Calculated properties

MnTiF6 (manganese hexafluorotitanate) (space group P-1, triclinic), -1% (010) biaxial strain by GGA-PBEsol (remark: doubtful) => mean electron mass 3.10 electron masses
C8H5ClN4 (space group P-1) by rVV10 (remark: doubtful: the cell isn't fully relaxed) => energy of formation -0.02 eV per atom
CuNi4Pt3 (space group I4/mmm, tetragonal) by r²SCAN => net moment 0.52 μB per atom
Al5Ni3Pt2 (space group P2/m, monoclinic), -2.4% uniaxial deformation along [001] by r²SCAN => longest distance from Pt to its first shell of neighbours 3.070 Å, mean transverse strain 1.085 %